First-principles data

Task: estimate the HSE06 on r2SCAN geometries result for a Ga atom (bonded to 5 O; to 6 O without the defect; 2.54 Å from the defect) at an O vacancy (charge +2; the missing O was bonded to 1 In, 2 Ga and 1 Zn; nearest metals Ga at 2.3 Å, In at 2.4 Å, Ga at 2.5 Å, Ga at 2.8 Å and Zn at 2.9 Å) in glassy InGaZnO4 (remark: such values missed their lab check; a learned potential made the glass).
Answer: quadrupole coupling C_Q of ⁷¹Ga 13.4 MHz